DFT results

Pd cluster of 2 atoms on the hydroxylated α-Al2O3(0001) surface, with 15.3 bridging OH per nm², lowest heaped or upright form by r2SCAN+rVV10 → shortest Pd-Pd distance within the cluster 2.44 Å, shortest distance to a surface O atom 2.22 Å, net Bader charge on the cluster -0.06 e, net Hirshfeld spin moment on the cluster 1.8 μB, adhesion energy against the free cluster frozen in this shape (positive if bound) 1.31 eV
Pd3 cluster adsorbed on the bare theta-TaN(0001) surface with Ta termination, lowest flat-lying form by DFT (PBEsol) → shortest Pd-Pd distance within the cluster 2.90 Å, shortest distance to a surface Ta atom 2.57 Å, net Bader charge on the cluster -1.99 e, net Hirshfeld spin moment on the cluster 0.0 μB, adhesion energy against the free cluster frozen in this shape (positive if bound) 14.31 eV
palladium cluster (n = 6) on a bare AlN(10-10) substrate, lowest heaped or upright form by r2SCAN+rVV10 → shortest Pd-Pd distance within the cluster 2.55 Å, shortest distance to a surface N atom 2.13 Å, net Bader charge on the cluster -1.05 e, net Hirshfeld spin moment on the cluster 0.0 μB, adhesion energy against the free cluster frozen in this shape (positive if bound) 10.66 eV
supported Pd_5 cluster on bare WC(0001), W-terminated, lowest flat-lying form by r2SCAN+rVV10 → shortest Pd-Pd distance within the cluster 2.86 Å, shortest distance to a surface W atom 2.59 Å, net Bader charge on the cluster -2.44 e, net Hirshfeld spin moment on the cluster 0.0 μB, adhesion energy against the free cluster frozen in this shape (positive if bound) 18.01 eV